HISS run on Sc3NiZn2 (space group P4/mmm, No. 123), (110) surface plane, 9.1 Å film (remark: doubtful: it includes the strain energy of another functional's geometry) finished: E_surf = 1.4 J m⁻²
SCAN+rVV10 run on SrPtO3 (space group R-3, No. 148), (11-20) surface plane, 11.1 Å film finished: E_vac − E_VBM = 4.8 eV
OFR2 run on MgRh2Si (space group P4/mmm, No. 123) finished: mean density of states in a window of roughly ±0.4 eV centred on EF = 0.353 states/eV per atom
r²SCAN run on Pt2NiAgCu8 (space group P2/m, No. 10), neutral Cu vacancy (site 3 of 5), 24-atom cell finished: mean density of states in a window of roughly ±0.4 eV centred on EF = 0.577 states/eV per atom
HSE run on MnFe3Co2 (space group Cmmm, No. 65), (010) surface plane, 17.9 Å film finished: theoretical energy band gap = 0.0 eV
GGA-PBEsol run on NaCoNi2O6 (space group C2/m) finished: bulk modulus = 73 GPa
GGA-PBEsol run on Cu3In (space group I4/mmm), (100) surface, 5.7 Å film finished: E_surf = 1.4 J m⁻²
GGA-PBEsol run on NbRu3Co2Al4 (space group P4mm, No. 99), neutral Al vacancy (site 3 of 4), 40-atom cell, from the pure elements finished: formation energy = 4.5 eV
r²SCAN run on CoNi4Cu5 (space group C2/m, No. 12), (100) surface plane, 18.6 Å film finished: mean distance to the closest neighbouring atom = 2.434 Å, slab thickness d between the centres of the outermost atoms = 17.29 Å, minimum atomic pair distance r_min = 2.323 Å
r²SCAN run on BaPt2Au3 (space group P6/mmm) finished: elastic constant C44 = 53.10 GPa, Poisson's ratio (Voigt–Reuss–Hill average) = 0.340, polycrystalline P-wave velocity = 3.458 km s⁻¹, isotropic aggregate VS = 1.701 km s⁻¹, Debye temperature (elastic) = 206.2 K
r²SCAN run on HfZrMo4O16 (space group C2, No. 5) finished: energy of mixing ΔE_mix (reference states: HfMo2O8 and ZrMo2O8, both in space group C2/c) = 0.251 meV atom⁻¹
MS1 run on InCrS3 (space group Cmc21, No. 36), freestanding sheet, 1 layer finished: net magnetic moment μ = 0.6 μ_B/atom
GGA-PBEsol run on V2Au (space group C2/m, No. 12), (001) surface plane, 11.8 Å film finished: E_surf = 1.8 J m⁻²
HSE run on HfGe2Si3N8 (space group R-3m, No. 166), neutral native N interstitial, 28-atom cell finished: theoretical widest DOS gap near the Fermi level EF = 1.226 eV, theoretical ε(lowest unoccupied) − ε(highest occupied) = 1.226 eV, total spin magnetic moment of the cell = 1 μ_B, maximum site-projected spin moment = 0.413 μ_B
HSE run on CuMnGaS3 (space group P1, No. 1), neutral Cu-on-Ga antisite defect, 36-atom cell (remark: doubtful: the moment doesn't fit the electron count, so bands are partly filled on this k-mesh) finished: theoretical widest DOS gap near the Fermi level EF = 1.764 eV, theoretical ε(lowest unoccupied) − ε(highest occupied) = 0.000 eV, total spin magnetic moment of the cell = 1.5 μ_B, maximum site-projected spin moment = 4.368 μ_B
r²SCAN-L run on SrCa7 (space group Fm-3m), Ba substituting for Sr, 1 in 4 finished: mean density of states in a window of roughly ±0.4 eV centred on EF = 1.204 states/eV per atom
GGA-PBEsol run on CaCo2P2 (space group I4/mmm, No. 139), (100) surface plane, 3.8 Å film finished: net magnetic moment μ = 0.0 μ_B/atom
r²SCAN run on TiCoAl (space group P-62m, No. 189) finished: atomic volume = 14 A^3/atom
r²SCAN run on HfAu4Hg (space group C2/m, No. 12) (remark: doubtful: it relaxed to a cell whose proportions differ from the given one's by over 8%) finished: theoretical energy band gap = 0.0 eV
GAM run on theta-Al2O3, Mo substitutional on Al (6-fold site), 1 in 12 (remark: doubtful: differences from other cells or methods may come from unequal k-meshes, smearings or other settings) finished: maximum site-projected spin moment = 2.576 μ_B
r²SCAN run on Ba4GeTeI2 (space group P2/m, No. 10), Si substitutional on Ge, 1 in 4 finished: substitution energy E_sub = 0.6 eV
HSE run on La2YIn3Te6 (space group C2/m, No. 12), (010) surface plane, 13.3 Å film finished: mean distance to the closest neighbouring atom = 3.160 Å, slab thickness d between the centres of the outermost atoms = 11.27 Å, minimum atomic pair distance r_min = 3.052 Å
r²SCAN run on PtAg8 (space group I4/mmm, No. 139), (001) surface plane, 8.0 Å film (remark: doubtful) finished: mean density of states in a window of roughly ±0.2 eV centred on EF = 0.307 states/eV per atom
BEEF-vdW run on ScZrRuIn (space group P4mm, No. 99), Nb substitutional on Sc, 1 in 8 (remark: doubtful: it includes the strain energy of another functional's geometry) finished: substitution energy E_sub = 1.6 eV